Calculated properties

CuO4SnSr [I4mm, No. 107] by PBE+D3(BJ) => formation energy -1.47 eV per atom
MoTaTe4 [P-3m1, No. 164] by LDA (remark: doubtful: it includes the strain energy of another functional's geometry) => formation energy -0.30 eV per atom